hybrid DFT (HSE06) predicts that Ga6Al4As5P3Sb2 (C2) has a mixing energy relative to Ga3Al2P4Sb and Ga3Al2As4Sb in the Imm2 structure of 3.891 meV atom⁻¹.